DFT results

TaV2C [I4/mmm, tetragonal] by r2SCAN -> net magnetization 0.00 μB/atom
OsSn [P213], (201) surface by r2SCAN (remark: may be polar) -> γ_surf 1.00 J/m2
TbBiSe3 [R3m] by r2SCAN -> ρ 6.76 g cm⁻³, energy above the convex hull of competing phases 36 meV/atom
potassium stannate [Pnma, orthorhombic] by r2SCAN, without spin-orbit coupling, over all directions -> electron effective mass 0.45 m0
indium oxide [Pnma, orthorhombic] by r2SCAN+rVV10 with independent particles and HSE06's gap -> spread in the absorption edge across light polarizations 0.17 eV, ε∞ (IPA) 4.87, maximum theoretical power conversion efficiency (PCE) of a solar absorber layer 500 nm thick 18.3 %, abs. coeff. (589 nm) 1.77 per μm [measured: In2O3 (Ia-3): electronic permittivity 4.08 (single crystal)]
InAlTe3 [Cc, monoclinic] by PBEsol, with HSE06's band energies -> momentum relaxation time τm of electrons 17 fs, electron mobility along the highest-mobility axis (full matrix elements) 93 cm²/Vs, absolute value of the Seebeck coefficient S at n = 10¹⁸ cm⁻³ (n-type, same model) 450 μV K⁻¹, electron density-of-states effective mass (HSE06) 1.01 m0, acoustic-phonon share of the inverse hole mobility 1/μh (nearest 5%) 5 %, momentum relaxation time τm for holes 28 fs
chalcopyrite CuBS2 by Boltzmann equation in r2SCAN -> off-diagonal share of the lattice thermal conductivity at room temperature from r2SCAN Boltzmann transport 1.93 %, κL,max/κL,min at room temperature (r2SCAN, BTE) 1.16, lowest principal lattice thermal conductivity at room temperature from the phonon Boltzmann equation with r2SCAN force constants 10.99 W/(m K), ⟨Γ/ω⟩ (phonon BTE, r2SCAN, 300 K) 1.60 %, r2SCAN BTE lattice thermal conductivity at room temperature, averaged over x, y and z 11.60 W/(m K)
WFe [Pm-3m] by r2SCAN -> width of the photon-energy interval showing hyperbolic behaviour 0.00 eV, C*ab 6, CIE L* 75, CIELAB red–green component 5, yellowness (b*) -3, smallest principal plasma frequency ħω_p 4.54 eV
Sr3TiTaO7 [I4mm, tetragonal] by r2SCAN (remark: the magnetic order is undecided) -> maximum local magnetic moment 0.33 μ_B, μ_0M_s 0.05 T, spin polarization ratio at the Fermi energy (absolute value) 63 %, energy of the lowest non-ferromagnetic order relative to the ferromagnetic state -3 meV per magnetic atom
CuCd2GaTe4 [I-42m, tetragonal], gap: own, wavelength: 589, thickness: 500 by r2SCAN with independent particles and HSEsol's gap -> spread in the absorption edge across light polarizations 0.01 eV, abs. coeff. (589 nm) 6.92 per μm, maximum theoretical power conversion efficiency (PCE) of a solar absorber layer 500 nm thick 31.7 %, ε∞ (IPA) 8.57
CaNi4Sb2 [I4/mcm] by r2SCAN -> modulus of elasticity in shear 35 GPa, Young's modulus of elasticity 95 GPa
LaIrGe3 [I4mm, tetragonal] by r2SCAN -> formation energy from the elements -0.78 eV/atom